{"compound": "wurtzite HgTe", "method": "SOGGA", "incompressibility [GPa]": 43, "experiment": "HgTe (zincblende, F-43m): bulk modulus = 43 GPa"}